Simulation summary

| Crystal | Space group | Theory | Result |
|---|---|---|---|
| RbInGa2Cl8 | P-3 | r²SCAN+rVV10 shifted to the HSE06 gap | real part of the refractive index at 589 nm with the electric field perpendicular to c 1.76; c-axis refractive index at 589 nm 1.80 |
| C18H42N4O4 | P-1 | r²SCAN+rVV10 shifted to the HSE06 gap | refractive index at 589 nm for light polarized at 52° to b 1.57; index of refraction at 589 nm along a principal axis tilted 37° from a 1.62; RI at 589 nm (47° from the c axis) 1.63 |
| Na3Tl2I5 | R-3m | r²SCAN shifted to the HSE06 gap with spin–orbit coupling | real part of the refractive index at 589 nm with the electric field perpendicular to c 2.20; c-axis refractive index at 589 nm 2.29 |
| C2H6Cl3O2Ta | P-1 | r²SCAN+rVV10 shifted to the HSE06 gap | refractive index at 589 nm for light polarized at 23° to b 1.79; RI at 589 nm (10° from the c axis) 1.86; index of refraction at 589 nm along a principal axis tilted 15° from a 1.93 |